| Crystal | Symmetry | Method | Remark | Energy of mixing from NbFeSb and VFeSb in the F-43m structure [meV/atom] |
|---|---|---|---|---|
| NbVFe2Sb2 | P-4m2 | HSE | doubtful: it includes the strain energy of another functional's geometry | 14.20 |